DFT results

## β-Si₃N₄(0001) surface terminated with 6.0 NH₂ and 6.0 NH per nm², band of the antisymmetric C-H stretch of CH3 bonded to N (2 modes per cell) at the reacting site after the step N-H* + SiMe2(NMe2)2 → N-SiMe2(NMe2)* + HNMe2, 1.5 nm² surface cell
r2SCAN+rVV10 results
remark: such values missed their lab check in r2SCAN+rVV10; the product may have lower forms
harmonic wavenumber of the lowest mode in the band: 3096 cm⁻¹
upper end of the band's harmonic frequency range: 3102 cm⁻¹

## H-saturated Si(100)-2×1 (two H per dimer, one on each Si), band of the bend of SiH bonded to three Si (8 modes per cell) at the reacting site before the step Si-H* + RuCp2 → Si-Ru(C5H5)* + CpH, 1.2 nm² surface cell
r2SCAN+rVV10 results
harmonic wavenumber of the lowest mode in the band: 609 cm⁻¹
upper end of the band's harmonic frequency range: 626 cm⁻¹

## α-cristobalite SiO2(101) with 4.9 single silanols per nm², band of the umbrella of CH3 bonded to In (2 modes per cell) at the reacting site after the step O-H* + InMe3 → O-InMe2* + CH4, 1.6 nm² cell
r2SCAN+rVV10 results
remark: such values missed their lab check in r2SCAN+rVV10; the product may have lower forms
harmonic wavenumber of the lowest mode in the band: 1186 cm⁻¹
upper end of the band's harmonic frequency range: 1192 cm⁻¹

## otherwise H-saturated 4H-SiC(0001) surface, band of the bend of SiH bonded to three C (2 modes per cell) at the reacting site before the step Cl* + H* → HCl(g) (at two neighbouring top atoms (Si-Cl and Si-H)), 1.0 nm² surface cell
r2SCAN+rVV10 results
remark: less sure, as it couples to atoms that were held
harmonic wavenumber of the lowest mode in the band: 784 cm⁻¹
upper end of the band's harmonic frequency range: 801 cm⁻¹

## hydroxylated m-HfO₂(1̄11) with 2.3 terminal and 2.3 bridging OH groups per nm², band of the skeletal bend at C bonded to Mo and O (mixed with the skeletal bend at Mo bonded to five C and O; skeletal bend at O bonded to C and Hf; the highest in wavenumber of 3 such; 2 modes per cell) at the reacting site after the step Mo(CO)6 → Mo(CO)5* + CO, 1.3 nm² surface cell
r2SCAN+rVV10 results
remark: such values missed their lab check in r2SCAN+rVV10; the product may have lower forms
harmonic wavenumber of the lowest mode in the band: 538 cm⁻¹
upper end of the band's harmonic frequency range: 550 cm⁻¹

## bare Ru(0001), band of the antisymmetric deformation of CH3 bonded to Ru and Si (mixed with the antisymmetric deformation of CH3 bonded to Si; the higher in wavenumber of 2 such; 2 modes per cell) at the reacting site before the step Cl* + SiMe3* → SiMe3Cl (earlier: SiMe3Cl dissociates at its bond to Cl), 1.0 nm² cell
r2SCAN+rVV10 results
remark: such values missed their lab check in r2SCAN+rVV10
harmonic wavenumber of the lowest mode in the band: 1420 cm⁻¹
upper end of the band's harmonic frequency range: 1435 cm⁻¹

## clean (0001) face of α-phase Al₂O₃, band of the symmetric C-H stretch of CH3 bonded to Si (3 modes per cell) at the reacting site after the step SiMe3(NMe2) → SiMe3* + NMe2*, 1.4 nm² surface cell
r2SCAN+rVV10 results
remark: such values missed their lab check in r2SCAN+rVV10; the product may have lower forms
harmonic wavenumber of the lowest mode in the band: 2999 cm⁻¹
upper end of the band's harmonic frequency range: 3011 cm⁻¹
harmonic vibrational frequency for an electric field normal to the surface: 3003 cm⁻¹
IR frequency in the harmonic approximation, with the E-field along the surface: 3009 cm⁻¹

## fluorinated rutile SnO2(110), with 4.7 terminal F and 4.7 bridging F per nm², band of the skeletal bend at Sn bonded to two F and four O (mixed with the symmetric Sn-F stretch of F bonded to two Sn; 2 modes per cell), 1.3 nm² surface cell
r2SCAN+rVV10 results
remark: such values missed their lab check in r2SCAN+rVV10
harmonic wavenumber of the lowest mode in the band: 442 cm⁻¹
upper end of the band's harmonic frequency range: 458 cm⁻¹

## AlN(10-10), with one NH2 on each top Al and one H on each top N, band of the wag of NH2 bonded to Al and Hf (mixed with the twist of NH2 bonded to Al and Hf; 2 modes per cell) at the reacting site after the step N-H* + Hf(NEtMe)4 → N-Hf(NEtMe)3* + HNEtMe, 0.9 nm² cell
r2SCAN+rVV10 results
remark: noisy force constants; the product may have lower forms
harmonic wavenumber of the lowest mode in the band: 847 cm⁻¹
upper end of the band's harmonic frequency range: 877 cm⁻¹

## (2×1)-reconstructed Ge(100) surface with each dimer capped by one OH and one H and all OH on the same side of the row, band of the Ge-O stretch of OH bonded to Ge (2 modes per cell) at the reacting site before the step O-H* + HfCl4 → O-HfCl3* + HCl, 1.3 nm² surface cell
r2SCAN+rVV10 results
harmonic wavenumber of the lowest mode in the band: 644 cm⁻¹
upper end of the band's harmonic frequency range: 654 cm⁻¹

## clean Si0.75Ge0.25(001)-2×1, band of the bend of SiH bonded to Ge and two Si (2 modes per cell) at the reacting site after the step Si2H6(g) → Si2H5* + H* (at the two atoms of one dimer (bare Si and bare Si)), 2.4 nm² cell
r2SCAN+rVV10 results
remark: the product may have lower forms
harmonic wavenumber of the lowest mode in the band: 610 cm⁻¹
upper end of the band's harmonic frequency range: 622 cm⁻¹